Computed values

When a neutral P atom on As's site in clean GaAs(001)-(2×4)β2 (in-plane supercell area 2.55 nm²) is calculated with ωB97M-V//r²SCAN+rVV10 (remark: r2SCAN+rVV10 missed its lab check), the segregation energy from the seventh atomic layer to the top atomic layer (negative if favourable) is 0.26 eV, the segregation energy from the seventh atomic layer to the third atomic layer (a fourfold site) (negative if favourable) is -0.07 eV, the segregation energy from the seventh atomic layer to the third atomic layer (a threefold site next to one anion) (negative if favourable) is 0.28 eV and the segregation energy from the seventh atomic layer to the fifth atomic layer (negative if favourable) is -0.03 eV.